compound	system	theory	remark	change in the ferromagnetic slab's spin moment on coating [μB per molecule]
bare Ni(111)	ordered monolayer of the carboxylic acid C3H6O2 (R-COOH → RCOO* + ½ H2, R = ethyl), 3.85 molecules per nm², 1 per cell	r²SCAN+rVV10 on rev-vdW-DF2 geometries	not checked against measurements; uncertain by about 0.2 μB	0.2